Task: estimate the r²SCAN result for a neutral vacant gold site in cubic AuCu₄Sn [F4̄3m] (24-site supercell, all Δμ = 0 relative to the elemental phases) (remark: doubtful).
Answer: E_form 0.66 eV